Computed values

With r2SCAN meta-GGA, we obtain for a (001) slab of Mo17FeN36 (Cm) a surface energy σ of 1.9 J m-2.
Calculations on the (11-23) surface of Mn3FeS6 (R-3) with r²SCAN+rVV10 (remark: perhaps lowered by a distortion) yield a surface energy σ of 0.6 J m-2.
With r2SCAN meta-GGA, we obtain for a (101) slab of W2Hf (I4/mmm) a surface energy σ of 2.9 J m-2.
Calculations on a (101) slab of alacranite (As8S9) with r²SCAN+rVV10 yield a surface energy σ of 0.2 J m-2.
With r²SCAN+rVV10, we obtain for the (100) surface of chalcopyrite BeSiAs2 (I-42d) a surface energy σ of 1.3 J m-2.
With r2SCAN meta-GGA, we obtain for the (118) surface of ScSn2 (I41/amd) a surface energy σ of 0.8 J m-2.
Calculations on the (11-20) surface of CdGaSbTe (R3m) with r2SCAN meta-GGA yield a surface energy σ of 0.4 J m-2.
Calculations on a (100) slab of triclinic Mo2Ag2O7 with r2SCAN meta-GGA (remark: perhaps lowered by a distortion) yield a surface energy σ of 0.3 J m-2.
Calculations on a (112) slab of CuRu4Ta3 (Pmmm) with r2SCAN meta-GGA yield a surface energy σ of 2.5 J m-2.
Calculations on a (001) slab of Si3P4 (I-42m) with r2SCAN meta-GGA yield a surface energy σ of 0.8 J m-2.
With r2SCAN meta-GGA, we obtain for a (10-12) slab of CrScC2 (P6_3/mmc) a surface energy σ of 2.1 J m-2.
Calculations on the (221) surface of A15 Mo3Si (Pm-3n) with r2SCAN meta-GGA yield a surface energy σ of 3.0 J m-2.
Calculations on the (13-1) surface of Gd7LuGa8O24 (Cm) with r2SCAN meta-GGA yield a surface energy σ of 1.5 J m-2.
Calculations on a (301) slab of Nb3B2 (P4/mbm) with DFT (PBEsol) yield a surface energy σ of 3.4 J m-2.
Calculations on the (210) surface of TiFeCoAl (F-43m) (no spin) with r2SCAN meta-GGA yield a surface energy σ of 3.3 J m-2.
Calculations on a (112) slab of Hg5PdPr (P4/mmm) with r2SCAN meta-GGA yield a surface energy σ of 0.6 J m-2.
With r2SCAN meta-GGA, we obtain for a (11-23) slab of AlB2-type CrB2 a surface energy σ of 2.5 J m-2.
Calculations on a (10-10) slab of Ni5Th (P6/mmm) with r2SCAN meta-GGA yield a surface energy σ of 2.1 J m-2.
Calculations on a (210) slab of galena (PbS) (Fm-3m) with r2SCAN meta-GGA yield a surface energy σ of 0.3 J m-2.
Calculations on a (0001) slab of Mo3Ta2Si (P6_3/mmc) with r²SCAN+rVV10 yield a surface energy σ of 3.3 J m-2.
With r²SCAN+U, we obtain for the (10-14) surface of geikielite (MgTiO3) (R-3) a surface energy σ of 1.2 J m-2.
With r2SCAN meta-GGA, we obtain for a (001) slab of Sc3Na2Te6 (C2/m) a surface energy σ of 0.3 J m-2.
With r2SCAN meta-GGA, we obtain for the (0001) surface of HfSe (P-6m2) a surface energy σ of 1.5 J m-2.
Calculations on the (10-10) surface of TiCr2AlC2 (P63/mmc) with r2SCAN meta-GGA yield a surface energy σ of 2.0 J m-2.
Calculations on a (001) slab of Ni2MgLa (Pmma) (non-spin-polarized) with DFT (PBEsol) yield a surface energy σ of 0.7 J m-2.
Calculations on the (001) surface of GdMg2Rh (Cmcm) with r2SCAN meta-GGA yield a surface energy σ of 0.9 J m-2.
With r2SCAN meta-GGA, we obtain for the (021) surface of Na2PdS2 (Cmc21) a surface energy σ of 0.4 J m-2.
Calculations on a (11-23) slab of AlRu4Ge3 (R3) with r2SCAN meta-GGA yield a surface energy σ of 2.0 J m-2.
With r2SCAN meta-GGA, we obtain for the (10-12) surface of Zr7Co3 (P63mc) (no spin) a surface energy σ of 1.9 J m-2.
Calculations on a (010) slab of Al4AsP3 (Amm2) with r²SCAN+rVV10 yield a surface energy σ of 1.1 J m-2.
Calculations on a (130) slab of In4La9 (I4/m) with r2SCAN meta-GGA (remark: perhaps lowered by a distortion) yield a surface energy σ of 0.8 J m-2.
With r²SCAN+rVV10, we obtain for the (001) surface of Cu2HgSnSe2S2 (C2) a surface energy σ of 0.5 J m-2.